Computed values

1. H2O* → OH* + H* on Mo(110) precovered with 10.7 O/nm², 1.12 nm² of surface per periodic cell: rev-vdW-DF2 (remark: this method missed its lab check on clean surfaces' barriers; the layer rearranges into a lower form than its reference; the layer has a lower arrangement that the search missed; counts from the reactant's rearranged layer) activation barrier from the adsorbed reactant 0.76 eV, reverse activation barrier from the separately adsorbed products 1.76 eV
2. formation of cyclo[C(CHCH)CHCHCHCHCH]* and H* from cyclo[C(CHCH2)CHCHCHCHCH]* on the Ru(10-15) facet: optB88-vdW//rev-vdW-DF2 (remark: the same calculation in rev-vdW-DF2 missed its lab check) activation barrier from the adsorbed reactant 0.72 eV, energy of the transition state relative to the gas-phase reactant -2.95 eV